DFT results

α-quartz SiO₂ in P3₂21, no. 154, Cu interstitial defect, charge +2, spin 1/2, about C1 symmetry, nucleus: O with 2 Si at 1.65 to 1.67 Å and 1 Cu at 2.23 Å, 2.23 Å from the atom with the most spin by DD-PBE0 on HSE06 geometries -> isotropic hyperfine interaction with the oxygen-17 nucleus -20.6 MHz, ¹⁷O dipolar hyperfine coupling T (A∥ = a_iso + 2T) -5.49 MHz, integrated spin magnetization in the atom's Voronoi volume 0.025 electrons